Calculated properties

tetragonal YCu₂Si₂ in I4/mmm, single-crystalline, (001) top surface, in-plane current with I ⟂ [100], specularity parameter p = 0 at all surfaces by r2SCAN + a Boltzmann size-effect model (remark: not checked against measurements; its bulk resistivity comes from a calculation that missed its lab check) → resistivity at 295 K for a film thickness of 5 nm 19.4 μΩ cm, resistivity at 295 K for a film thickness of 10 nm 15.3 μΩ cm, resistivity at 295 K for a film thickness of 20 nm 12.8 μΩ cm
pristine Cu(111), reaction RuCp2 → C10H9Ru* + H* (by C-H scission; RuCp2 = bis(cyclopentadienyl)ruthenium) at a full inhibitor layer of aniline (bound by aniline → C6H6N* + ½ H2; 5.4 per nm²), 1.48 nm² surface unit cell, gas-phase pressure of 10 Pa by transition-state theory on optB88-vdW//r2SCAN+rVV10 (remark: not checked against measurements; a surface atom is drawn up, over an unknown barrier; from a constrained structure, not a true saddle; the final products' energy is unknown; with estimated vibrations) → log10 of the net rate per site in s⁻¹ at 150 °C, ignoring competing reactions -29.9, log10 of the net rate per site in s⁻¹ at 250 °C, ignoring competing reactions -24.2, log10 of the net rate per site in s⁻¹ at 350 °C, ignoring competing reactions -20.2
monoclinic InGaZnO₄ (indium gallium zinc oxide) in P2/m, V_O–V_Zn center, Ga and Zn ordered in rows, charge +1, spin 1/2, on the O site with 2 Ga and 2 Zn at a mean 1.99 Å, about C1 symmetry, nucleus: Zn with 4 O at 1.96 to 2.03 Å, 4.41 Å from the atom with the most spin by HSE06 (remark: the isotropic part lacks core polarization) → ⁶⁷Zn isotropic hyperfine interaction A_iso -2.82 MHz, axial hyperfine parameter b(⁶⁷Zn) (where A∥ = a + 2b) 0.38 MHz
O₂ on the bare (010) surface of orthorhombic NiSi (Pnma, b the shortest lattice parameter), coverage 0.89 per nm², reacted: split into 2 × O (on Si), 1 O-O bond opened by vdW-DF2 (remark: not checked against measurements; the product may have another structure in this method; the thin slab distorts; the surface is metastable, as it has a lower form; other products may be lower) → adsorption energy with surface reaction, referenced to the gas-phase molecule (exothermic negative) -7.59 eV
Ga atom inserted into amorphous In₂O₃, Fermi energy at midgap by r²SCAN (remark: not checked against measurements; a learned potential made the glass) → lowest-energy charge state 3 e
N-for-O substitution in amorphous In-Zn oxide with 1 In to every 1 Zn, O site with Zn–O = 1.96 Å and In–O = 2.02, 2.14 Å before defect formation, E_F = E_CBM, chemical potentials from ½N₂ and ½O₂ by HISS (remark: a learned potential made the glass; not checked against measurements, and a related check on crystals missed; a single hole may be bound too weakly; one site in one model) → energy of formation for charge state 0 4.63 eV
gaseous NbS⁻, triplet, anion of: niobium monosulfide by PBE0-D3(BJ)//ωB97X-D3(BJ) (remark: a ground state's spin is unsure) → E_el(quintet) − E_el(triplet) 0.09 eV
alpha-quartz silicon(IV) oxide, N_O–N_O center, charge +1, spin 1/2, about C1 symmetry, nucleus: Si with 3 O at 1.58 to 1.61 Å and 1 N at 1.81 Å, 1.81 Å from the atom with the most spin by DD-PBE0 on HSE06 geometries (remark: the isotropic part lacks core polarization) → ²⁹Si Fermi contact term 15.7 MHz, ²⁹Si anisotropic hyperfine parameter b (with A∥ = a + 2b) -0.62 MHz
non-crystalline In–Ga–Zn oxide with [In]:[Ga]:[Zn] = 4:1:1, O atom (bonded to 2 In and 2 Zn; 2.87 Å from the defect) at an O vacancy holding one H (charge -1; as H on metal; the missing O was bonded to 3 In and 1 Zn; nearest metals Ga at 1.7 Å, In at 1.7 Å, In at 2.5 Å, In at 2.9 Å and Zn at 3.2 Å) by r²SCAN (remark: such values missed their lab check; a learned potential made the glass; metals trap two of the electrons, and in HSE06 such forms are almost never as stable as charge +1) → nuclear quadrupole coupling constant C_Q of ¹⁷O 2.44 MHz, quadrupole asymmetry parameter η 0.83
cubic Al (aluminium) in Fm3̄m, substrate-free layer, 0.23 nm thick, parallel to the (111) plane, number of atomic layers N = 1 by RPBE on rescaled r2SCAN geometries (remark: this method missed its lab check on elements' work functions) → workfunction ϕ 4.26 eV
rutile germanium(IV) oxide in P4₂/mnm, F_O–V_Ge center, ground-state configuration in each charge state by HSE06 (remark: not checked against measurements) → change in defect formation energy at -1.5% volumetric strain under hydrostatic deformation, charge state -3, Fermi level at the VBM 178 meV, change in defect formation energy at +1.5% volumetric strain under hydrostatic deformation, charge state -3, Fermi level at the VBM -193 meV, ΔE_form (-2% biaxial strain, (001) plane, q = -3, E_F at VBM) 452 meV, ΔE_form (+2% biaxial strain, (001) plane, q = -3, E_F at VBM) -502 meV, formation energy at -1% strain under [100] uniaxial stress relative to the unstrained crystal, charge state -3, energetically most favourable orientation, Fermi level at the valence band maximum 83 meV, formation energy at +1% strain under [100] uniaxial stress relative to the unstrained crystal, charge state -3, energetically most favourable orientation, Fermi level at the valence band maximum -53 meV
gaseous MoCl(CO), name: carbonylchloromolybdenum by ωB97M-V//ωB97X-D3(BJ) (remark: not checked against measurements) → vertical ionization energy 8.35 eV, IE_ad 7.93 eV, electron affinity (adiabatic) 1.29 eV, vertical detachment energy (VDE) of the anion 1.64 eV